low-density a-InGaZnO4 (ρ = 5.24 g/cm³), In atom (neighbours O at 2.05, 2.07 and 2.14 Å; nearest metal Zn at 3.25 Å; 3.18 Å from the defect) with the most spin in its sphere at an O vacancy holding one H (charge 0; as H on metal; the missing O was bonded to 2 Ga and 2 Zn; nearest metals Ga at 1.7 Å, Zn at 2.5 Å, Ga at 2.9 Å, In at 3.3 Å and Zn at 3.5 Å) | DFT (r2SCAN) (remark: a learned potential made the glass; this form is never the stable one in HSE06) | s-like net spin within the atom's PAW radius: 0.179 electrons | α minus β p-electron population in the atom's PAW sphere: 0.105 electrons | d component of the site-projected spin magnetisation (PAW sphere): -0.002 electrons